Simulation summary

ordered Hf₂.₅Ti₀.₅MoGa₂ (Cm) | optB88-vdW | electronic density of states near the Fermi level (within about 0.4 eV): 0.486 states/eV per atom
CSi₁₁ (P3m1) | r2SCAN+SOC | electronic density of states near the Fermi level (within about 0.4 eV): 0.059 states/eV per atom
Nb₂Se (P4/nmm) | HSE06+D3(BJ) | electronic density of states near the Fermi level (within about 0.4 eV): 0.395 states/eV per atom
Co₃PtRu₂V₂ (Fmmm) | HSE06 | electronic density of states near the Fermi level (within about 0.4 eV): 0.428 states/eV per atom | highest zone-center phonon frequency of the computed cell: 311.5 1/cm
Mo₃S₆Te₂Ti (P3m1), keeping the ZrMo₃S₆Te₂ lattice | BEEF-vdW | electronic density of states near the Fermi level (within about 0.4 eV): 0.267 states/eV per atom | max. atomic spin moment ms: 0.083 μ_B
L12 Co₃V | PBEsol+SOC | electronic density of states near the Fermi level (within about 0.4 eV): 1.022 states/eV per atom
As₂La₆PSb₃ (C2/m) | MS2 | electronic density of states near the Fermi level (within about 0.4 eV): 0.181 states/eV per atom
ordered Hf₀.₅Zr₀.₅C (P4/mmm) | vdW-DF-cx | electronic density of states near the Fermi level (within about 0.4 eV): 0.150 states/eV per atom
K₃S₄W (I4̄3m) | r2SCAN+SOC | electronic density of states near the Fermi level (within about 0.4 eV): 0.550 states/eV per atom
CsCl-type ruthenium monosilicide | HSE06 | electronic density of states near the Fermi level (within about 0.4 eV): 0.116 states/eV per atom
LaPtSn (P-6m2) | r²SCAN | electronic density of states near the Fermi level (within about 0.4 eV): 0.510 states/eV per atom | highest zone-center phonon frequency of the computed cell: 184.4 1/cm
Rh₅Zn (P4/mmm) | LDA | electronic density of states near the Fermi level (within about 0.4 eV): 1.250 states/eV per atom
Fe2P-type GePt₂ | LDA | electronic density of states near the Fermi level (within about 0.4 eV): 0.231 states/eV per atom
aluminium diboride (P6/mmm) | LDA | electronic density of states near the Fermi level (within about 0.4 eV): 0.125 states/eV per atom
Hf₂P₆Sc₃Zr (C2/m) | LDA | electronic density of states near the Fermi level (within about 0.4 eV): 0.361 states/eV per atom
RhRu₃ (Pm3̄m) | HSE06 | electronic density of states near the Fermi level (within about 0.4 eV): 0.725 states/eV per atom
CGeSi₆Sn₄ (C2), under biaxial strain of +1.2% in the (001) plane | optB88-vdW | electronic density of states near the Fermi level (within about 0.4 eV): 0.141 states/eV per atom
YSc5N6 (P-3m1) | PBEsol | electronic density of states near the Fermi level (within about 0.4 eV): 0.043 states/eV per atom | Voigt–Reuss–Hill shear modulus: 155.3 GPa | polycrystalline Young's modulus (Hill): 371.5 GPa | elastic stiffness constant C11: 408.6 GPa | elastic stiffness constant C12: 101.6 GPa | elastic stiffness constant C13: 98.00 GPa
Nb6IrPt (Pm-3) | PBEsol | electronic density of states near the Fermi level (within about 0.4 eV): 0.894 states/eV per atom | Voigt–Reuss–Hill shear modulus: 99.89 GPa | polycrystalline Young's modulus (Hill): 262.3 GPa | highest zone-center phonon frequency of the computed cell: 284.8 1/cm | mixing energy relative to Nb₃Pt and Nb₃Ir in the Pm3̄n structure: -3.220 meV per atom | VRH Poisson's ratio: 0.313
InPtSn (F4̄3m) | r²SCAN (remark: doubtful) | electronic density of states near the Fermi level (within about 0.4 eV): 0.342 states/eV per atom | mixing energy relative to PtSn₂ and PtIn₂ in the Fm3̄m structure: -33.86 meV per atom
CoPtRuTa (P2/m) | r²SCAN | electronic density of states near the Fermi level (within about 0.4 eV): 0.649 states/eV per atom | highest zone-center phonon frequency of the computed cell: 253.2 1/cm
Nb₄Pt (C2/m) | optB88-vdW | electronic density of states near the Fermi level (within about 0.4 eV): 0.869 states/eV per atom
B2 RuSc (Pm3̄m) | OFR2 | electronic density of states near the Fermi level (within about 0.4 eV): 0.925 states/eV per atom
ordered Co₂Si₀.₅Ge₀.₅ (Imma) | r²SCAN | electronic density of states near the Fermi level (within about 0.4 eV): 0.731 states/eV per atom | spin polarisation in the vicinity of the Fermi level: -60.59 % | max. atomic spin moment ms: 1.369 μ_B
ordered Ta₀.₅Nb₀.₅Co₅ (C2/m) | r²SCAN | electronic density of states near the Fermi level (within about 0.4 eV): 0.747 states/eV per atom | spin polarisation in the vicinity of the Fermi level: -51.72 % | highest zone-center phonon frequency of the computed cell: 286.1 1/cm | max. atomic spin moment ms: 1.754 μ_B | mixing energy relative to TaCo₅ and NbCo₅ in the Cmmm structure: 0.130 meV per atom
N₂Ti₃Zn (P6₃/mmc) | r²SCAN | electronic density of states near the Fermi level (within about 0.4 eV): 0.488 states/eV per atom
CrHf₆In₃Nb₂ (Cmmm) | LDA | electronic density of states near the Fermi level (within about 0.4 eV): 0.913 states/eV per atom
Ca₃Cu₂FeO₆ (C2/m) | AM05 | electronic density of states near the Fermi level (within about 0.4 eV): 0.210 states/eV per atom | spin polarisation in the vicinity of the Fermi level: -41.90 % | max. atomic spin moment ms: 2.678 μ_B
Al₃AsGaN₂P (Cm) | LDA | electronic density of states near the Fermi level (within about 0.4 eV): 0.157 states/eV per atom
Ca₂Co₃Cu₃La₃Li (C2) | vdW-DF3-opt2 | electronic density of states near the Fermi level (within about 0.4 eV): 0.698 states/eV per atom | mixing energy relative to CaLaCoCu and LiLaCoCu in the Amm2 structure: 10.72 meV per atom
AsLa₆P₂Sb₃ (C2/m) | PBEsol | electronic density of states near the Fermi level (within about 0.4 eV): 0.241 states/eV per atom | highest zone-center phonon frequency of the computed cell: 217.3 1/cm | mixing energy relative to La₂AsSb and La₂PSb in the R3̄m structure: 1.067 meV per atom
HfMg₃N₃Zr₅ (Cm) | PBEsol | electronic density of states near the Fermi level (within about 0.4 eV): 0.609 states/eV per atom | highest zone-center phonon frequency of the computed cell: 532.1 1/cm | mixing energy relative to MgZr₂N and MgHf₂N in the C2/m structure: -0.147 meV per atom